1. diamond cubic silicon in No. 227, nearest-neighbor C<sub>Si</sub>–Cl<sub>i</sub> pair: HSE06 (remark: the host may rearrange around C_Si–Cl_i(0)) total magnetic moment in charge state 0 1 Bohr magnetons
2. m-hafnium dioxide, nearest-neighbor Ba<sub>Hf</sub>–La<sub>Hf</sub> pair: HSE06 total magnetic moment in charge state -3 0 Bohr magnetons
3. 2H-tungsten diselenide, nearest-neighbor P<sub>Se</sub>–H<sub>i</sub> pair: HSE06 total magnetic moment in charge state 0 0 Bohr magnetons
4. wurtzite GaN in P63mc, F on N's site next to a vacancy of Ga: HSE06 total magnetic moment in charge state 0 1 Bohr magnetons, total magnetic moment in charge state -1 0 Bohr magnetons
5. beta-silicon nitride, nearest-neighbor C<sub>N</sub>–O<sub>i</sub> pair: HSE06 total magnetic moment in charge state +2 1 Bohr magnetons, total magnetic moment in charge state +1 0 Bohr magnetons, total magnetic moment in charge state 0 1 Bohr magnetons, total magnetic moment in charge state -1 0 Bohr magnetons
6. wurtzite AlN in P63mc, S on N's site next to a vacancy of Al: HSE06 (remark: S_N–v_Al can rearrange into a lower defect) total magnetic moment in charge state 0 2 Bohr magnetons, total magnetic moment in charge state -1 1 Bohr magnetons, total magnetic moment in charge state -2 0 Bohr magnetons
7. zinc-blende cadmium telluride in No. 216, nearest-neighbor Na<sub>Cd</sub>–V<sub>Te</sub> pair: HSE06 total magnetic moment in charge state +1 0 Bohr magnetons, total magnetic moment in charge state -1 0 Bohr magnetons
8. HfSiO<sub>4</sub> (hafnium orthosilicate) in No. 141, nearest-neighbor Al<sub>Si</sub>–V<sub>O</sub> pair: HSE06 total magnetic moment in charge state +2 1 Bohr magnetons, total magnetic moment in charge state +1 0 Bohr magnetons, total magnetic moment in charge state 0 1 Bohr magnetons, total magnetic moment in charge state -1 0 Bohr magnetons, total magnetic moment in charge state -2 1 Bohr magnetons
9. InGaZnO<sub>4</sub> (IGZO) in No. 10, nearest-neighbor Al<sub>Zn</sub>–V<sub>O</sub> pair, chemically ordered alloy: HSE06 total magnetic moment in charge state +3 0 Bohr magnetons, total magnetic moment in charge state +1 0 Bohr magnetons
10. cubic scandium(III) oxide in No. 206, nearest-neighbor Si<sub>Sc</sub>–Si<sub>Sc</sub> pair: HSE06 (remark: some electrons of Si_Sc–Si_Sc(-4) may be the host's own) total magnetic moment in charge state -4 0 Bohr magnetons
11. alpha-Al2O3 in R-3c, N on O's site next to a vacancy of Al: HSE06 (remark: N_O–v_Al(+1) can rearrange into a lower defect; N_O–v_Al can rearrange into a lower defect) total magnetic moment in charge state +1 1 Bohr magnetons
12. cubic BAs in F-43m, vacancy of As next to interstitial H: HSE06 (remark: v_As–H_i(0) can rearrange into a lower defect; v_As–H_i can rearrange into a lower defect) total magnetic moment in charge state 0 0 Bohr magnetons